Calculated properties

O_i in amorphous InGaZnO4 generated with a cooling rate of 270 K/ps, at a site where it rests at charge 0 as a peroxide ion, with O bonded to Zn at 2.00 Å, In at 2.07 Å, Ga at 2.30 Å, and O bonded to Ga at 1.95 Å, In at 2.31 Å, In at 2.56 Å, Fermi level at the conduction band minimum, against ½O2
functional: r2SCAN meta-GGA
remark: a learned potential made the glass; not checked against measurements, and a related check on crystals missed; one site in one model; includes a lasting rearrangement of the glass
formation energy (charge -2): -0.88 eV

CN adsorbed on Ru(0001) already carrying 5.9 N adatoms per square nanometre, 1.02 nm² cell
functional: r2SCAN+rVV10//rev-vdW-DF2
remark: the same calculation in rev-vdW-DF2 missed its lab check on clean surfaces
formation energy (against CH4(g), NH3(g) and H2(g)): 2.51 eV
change in adsorption energy from the clean surface (positive if weaker): 0.70 eV

Ir(CH2CHCH2)(CO) adsorbed on the Ir (111) facet
functional: rev-vdW-DF2
remark: this method missed its lab check
formation energy (against Ir(s), CH4(g), H2O(g) and H2(g)): 3.61 eV

MoI2 adsorbed on Mo(111)
functional: rev-vdW-DF2
remark: this method missed its lab check
formation energy (against Mo(s), HI(g) and H2(g)): -4.99 eV

Rh(CH2CHCH2) adsorbed on Rh(111) already carrying 11.9 O adatoms per square nanometre, 1.01 nm² cell
functional: rev-vdW-DF2
remark: this method missed its lab check on clean surfaces; the layer rearranges into a higher form than its reference, and a lower one may exist
formation energy (against Rh(s), CH4(g) and H2(g)): 3.31 eV
change in adsorption energy from the clean surface (positive if weaker): 0.23 eV